We ran PBE0-D3(BJ)//ωB97X-D3(BJ) on the OsF + O⁻ channel of DEA to gaseous OsOF (remark: not checked against measurements; includes a large, rough spin-orbit shift) and found that its Eth (thermochemical, 0 K) is 4.48 eV. We ran r2SCAN-D4//ωB97X-D3(BJ) on the gas-phase dissociative electron attachment e⁻ + SiCpCl → SiCp⁻ (rearranged) + Cl (remark: not checked against measurements; a ground state's spin is unsure) and found that its Eth (thermochemical, 0 K) is 3.85 eV. We ran ωB97M-V/C-PCM//B3LYP-D4 on the Ga(OH)2(H2O)-AsH2 + H2O2 reaction in water (Ga–As bond oxidation, cluster model of GaAs) (without extra explicit H₂O, c(etchant) = 1 mol/L, stepwise oxidation route) (remark: this method missed its lab check; probably too high, as this functional overestimates saddles with a long O-O bond; includes the metal's uptake of water; the metal may hold too few waters) and found that its Gibbs energy of the second transition state relative to the separated reactants (Ga-O forms, As-O forms, Ga-As breaks, O-O breaks and 2 H transfers, 25 °C) is 123.9 kJ/mol. When the reaction Si-OH + H2O → Si-OH + H2O of one molecule with one Si-OH bond in OH-containing amorphous SiO2 (OH/Si molar ratio 1/6, cell composition Si36O75H6) (r(Si–O) = 1.62 Å, θ(Si–O–H) = 114°, one bond selected for low ETS, attacked Si CN = 4 (O), leaving O CN = 1 (H) + 1 (Si)) is calculated with r2SCAN on r2SCAN+rVV10 geometries (remark: not checked against measurements; the glass is a bond-switching model), the relative energy ΔE of the reactant complex (free gas + empty glass = 0) is -0.66 eV. We ran optB88-vdW//rev-vdW-DF2 on Rh(CH2CHCH2)(CO)(ads) → Rh(CH2CHCH2)(ads) + CO(ads) on Rh(111) (remark: the same calculation in rev-vdW-DF2 missed its lab check; an earlier saddle may be higher) and found that its intrinsic activation energy of the surface step, from the adsorbed reactant is 0.20 eV. When bis(cyclopentadienyl)ruthenium adsorbed on methylated amorphous SiO2 with 2.8 Si-CH3/nm² and 1.4 OH/nm² (model of SiOCH) (at a gas pressure of 10 Pa, in a 1.45 nm² simulation cell) is calculated with transition-state theory on HSE06-D3(BJ)//r2SCAN+rVV10 (remark: not checked against measurements; one patch of a glass that a learned potential made; the slab may have a lower form), the log10 θeq of the intact molecule at 250 °C, neglecting reactions is -5.4. We ran r2SCAN+rVV10 on F-exchanged Si(100)-(2×1):Cl (one Cl per dimer atom) with 6.8 Cl per nm² converted to F (1.18 nm² surface cell) and found that its avg. Bader partial charge, added F on 1 Si is -0.87 e and its r(F-Si), average bond length for added F atoms bonded to 1 Si is 1.601 Å. When Ta(OEt)5 adsorbed on hydroxylated α-Al2O3(0001), with 15.3 bridging OH per nm² (undissociated, 0.73 molecules/nm²) is calculated with ωB97M-V//r2SCAN+rVV10 (remark: not checked against measurements; counts from the monomer, though the vapour can be largely dimers), the adsorption energy, defined as E(adsorbate/surface) − E(surface) − E(free adsorbate) is -2.18 eV. When the gas-phase reaction Ta((CH3)3CN)(N(CH3)2)3 → TaH((CH3)3CN)(N(CH3)2)2 + CH3NCH2 is calculated with RPBE//PBE0-D3(BJ) (remark: not checked against measurements), the reaction enthalpy at 298 K is 131.2 kJ/mol. When a self-supporting film (orientation (100), thickness 1.86 nm) of NiAl intermetallic (space group Pm-3m) (13 atomic layers, symmetric Al termination) is calculated with r²SCAN (remark: this method missed its lab check on elements' work functions), the work function is 3.90 eV. When NH decomposition (NH* → H* + N*) over Mo(110) already covered by 7.1 NH per nm² (surface cell area 1.12 nm²) is calculated with rev-vdW-DF2 (remark: this method missed its lab check on clean surfaces' barriers; the layer has a lower arrangement that the search missed; the layer rearranges into a higher form than its reference, and a lower one may exist; the search may have missed a lower arrangement of the layer), the reverse reaction barrier with respect to separately adsorbed products is 1.54 eV and the difference in gas-referenced transition-state energy between the covered and clean surfaces (covered − clean) is 0.47 eV. We ran r²SCAN on a nitrogen-site vacancy in beta-Si3N4 (space group P63/m) (defect charge +3, at the N position coordinated by 3 silicon atoms at 1.73 Å) (remark: such values missed their lab check) and found that its initial-state N 1s core-level binding energy shift relative to the pristine crystal, averaged over 2 atoms at 2.8 Å from the defect center (lower value of 2 inequivalent site types at that distance) is 1.66 eV, its initial-state N 1s core-level binding energy shift relative to the pristine crystal, averaged over 3 atoms at 2.8 Å from the defect center (higher value of 2 inequivalent site types at that distance) is 2.26 eV and its initial-state chemical shift of the N 1s binding energy with respect to the defect-free host, averaged over 6 atoms located 2.9 Å from the center of the defect is 2.00 eV. When the gas-phase reaction Sn(OMe)4 → SnH(OMe)3 + HCHO is calculated with ωB97M(2)//PBE0-D3(BJ) (remark: not checked against measurements), the reaction enthalpy at 298 K is 102.6 kJ/mol. We ran r2SCAN-D4//ωB97X-D3(BJ) on gaseous OiPr (name: isopropoxyl radical) (remark: this method's mean absolute error is over its lab check's limit) and found that its electron affinity (adiabatic) is 1.67 eV. We ran ωB97M-V//ωB97X-D3(BJ) on the gas-phase dissociation HfCl3(OSiH3) → HfCl2(OSiH3) + Cl (remark: not checked against measurements) and found that its bond dissociation energy D_0 is 5.29 eV. When an O atom (neighbours Ga at 1.89 Å (which has 5 O), Zn at 2.06 Å (5 O), In at 2.10 Å (6 O), In at 2.12 Å (5 O)) in In-Ga-Zn oxide (amorphous, 5:1:3 metal atomic ratio) (defect-free quenched configuration #3, spectral broadening 1 eV, measured ZnO peak used as the energy calibration standard) is calculated with r2SCAN with half a core hole (remark: not checked against measurements; a learned potential made the glass), the O K-edge XANES peak height (absolute cross section, peak 1 of 4) is 1.18 Mb, the σ_abs at O K-edge peak 2 of 4 is 0.75 Mb, the σ_abs at the 3rd of 4 O K-edge peaks is 0.72 Mb and the σ_abs at the 4th of 4 O K-edge maxima is 0.69 Mb. We ran ωB97M-V//ωB97X-D3(BJ) on the dipolar dissociation (DD) channel e⁻ + CH2SH → [SH]⁻ + [CH2]⁺ + e⁻ (gas phase) (parent molecule: sulfanylmethyl radical) (remark: not checked against measurements) and found that its Eth (thermochemical, 0 K) is 11.88 eV. We ran PBEsol on r2SCAN geometries on shear displacement of 1/3[-1-123] across the (11-22) slip plane in Ru (space group P63/mmc) (remark: not checked against measurements) and found that its unstable stacking energy, atoms relaxed laterally as well as along the fault normal is 2375 mJ/m². When the MnP-type NiSi(010) / C11b WSi2(110) junction (from bottom to top, interface supercell of 5:8 surface cells, strain no more than 2.2%, close-packed rows 2° off those of the crystal before) is calculated with r²SCAN (remark: an idealized interface), the interlayer spacing (between the lower NiSi and the upper WSi2) is 2.12 Å, the shortest Si-Si distance (between the lower NiSi and the upper WSi2) is 2.38 Å, the distance of closest approach between Si atoms of NiSi and W atoms of the WSi2 on top of it is 2.40 Å, the distance of closest approach between Ni atoms of NiSi and Si atoms of the WSi2 on top of it is 2.22 Å and the distance of closest approach between Ni atoms of NiSi and W atoms of the WSi2 on top of it is 2.61 Å. We ran PBE0-D3(BJ)//ωB97X-D3(BJ) on the gas-phase dissociative ionization e⁻ + TaO2I → TaOI + O⁺ + 2 e⁻ (remark: not checked against measurements; a ground state's spin is unsure) and found that its Eth (thermochemical, 0 K) is 20.65 eV. We ran binary-encounter-Bethe (BEB) theory on Hartree-Fock orbitals with an ωB97M-V threshold on gaseous IrCp(C2Me2) (name: (2-butyne)(cyclopentadienyl)iridium) (remark: not checked against measurements; Hartree-Fock's electronic state may differ from DFT's) and found that its maximum total electron ionization cross section σ_max is 26.8 Å² and its incident electron energy at maximum ionization cross section is 73 eV. We ran ωB97M-V//ωB97X-D3(BJ) on the gas-phase dissociative electron attachment e⁻ + ZrMeCl → ZrCl⁻ + CH3 (remark: not checked against measurements; a ground state's spin is unsure) and found that its Eth (thermochemical, 0 K) is 1.99 eV. When the reaction Al(Me-amd)Cl2* → AlCl2* + Me-amd* on Al/Sc-terminated Al3Sc(111) (Me-amd: N,N'-dimethylacetamidinate) is calculated with rev-vdW-DF2 (remark: this method puts whole depositions too far uphill; a pose with a barely broken bond is lower), the reaction energy for separately adsorbed reactants and products is -0.08 eV. We ran HSE on a substitutional osmium impurity at the hafnium site in monoclinic HfO2 (space group P21/c) (total spin moment of 1 μB in the -1 charge state and 0 μB in the -2 charge state) and found that its ΔQ (-1/-2) is 3.97 amu^½ Å and its largest shift in atomic position between the relaxed -1 and -2 charge states is 0.20 Å. We ran rev-vdW-DF2//r2SCAN+rVV10 on the reaction BH3(g) → BH2* + H* (dissociative adsorption; BH2 goes to the Sn atom and H to the Ge atom) at the two atoms of one dimer (bare Ge and bare Sn) on clean Ge(001)-2×1 (2.56 nm² cell) (remark: r2SCAN+rVV10 missed its lab check on barriers; the adsorbed state is at another site) and found that its Ea (relative to the adsorbed state) is 0.47 eV. We ran r2SCAN with semicore states on a Ga atom (bonded to 4 O at 1.80 to 1.93 Å) in In-Ga-Zn oxide (amorphous, 1:4:1 metal atomic ratio) (no defects, quench #2) (remark: such values missed their lab check; a learned potential made the glass) and found that its ⁷¹Ga quadrupolar coupling constant C_Q is 16.3 MHz. When the IrF3 adsorbate on Ir(111) is calculated with rev-vdW-DF2, the ΔZPE of adsorption is 0.03 eV, the net QTAIM charge on the adsorbate is -0.64 e, the work function change upon adsorption at one adsorbate per 1.03 nm² is 0.72 eV and the largest harmonic frequency of the adsorbed species is 599 1/cm. When a surface Ni atom (bonded to 3 Si, and to O of the adsorbate; level with the adsorbate-free surface's top heavy atom; one of 2 alike) beside reacted O3 (split into O (on Si) and 2 × O (on Ni and Si)) on clean NiSi(010) surface (indexed in Pnma with b as the shortest axis) (0.89 nm⁻² coverage) is calculated with r2SCAN ΔSCF on r2SCAN+rVV10 geometries (remark: its lab check passed, but had no case like this; the thin slab distorts; the surface is metastable, as it has a lower form; its calibration, in a metal, may not carry over; other products may be lower), the nickel 2p3/2 electron binding energy below the Fermi level after calibration against a single experimental peak is 852.52 eV. When AlN with 33.3% cation-site Ga doping in the layered-hexagonal (h-BN-type) phase, layers held planar (unstressed, disorder represented by a single Al32Ga16N48 quasirandom cell) is calculated with GGA-PBEsol, the unit-cell dimension a is 3.304 Å and the unit-cell parameter c is 4.327 Å. When an O atom (bonded to 3 Hf at 2.06 to 2.22 Å; 3.3 Å from the defect's centre; 2.6 Å into the amorphous HfO2 from the interface) at an O vacancy (charge +2; 0.3 Å into the amorphous Al2O3 from the interface) in a stack of amorphous HfO2 on amorphous Al2O3 is calculated with HSE (remark: one small model of the interface; includes a wider rearrangement of the stack; atoms move off their sites; the defect has rebonded away from its first site), the ground-state IAO charge of O is -0.79 e. We ran transition-state theory on rev-vdW-DF2//r2SCAN+rVV10 on the reaction TaCl5 → TaCl4* + Cl* on clean W(110) (at a gas pressure of 10 Pa, in a 1.13 nm² simulation cell) (remark: this method missed its lab check on sticking probabilities; an upper limit; no saddle was found) and found that its log10 of the reactive sticking probability at 250 °C is 0.0. When Ni on Y's site in YAl3N4 (space group Cm) (an ordered alloy) is calculated with r²SCAN, the on-site magnetic moment of Ni in the +4 charge state, integrated over the PAW sphere is 0.58 μ_B, the on-site magnetic moment of Ni in the +2 charge state, integrated over the PAW sphere is 0.71 μ_B, the on-site magnetic moment of Ni in the +1 charge state, integrated over the PAW sphere is 1.28 μ_B, the on-site magnetic moment of Ni in the 0 charge state, integrated over the PAW sphere is 1.72 μ_B and the on-site magnetic moment of Ni in the -1 charge state, integrated over the PAW sphere is 1.51 μ_B.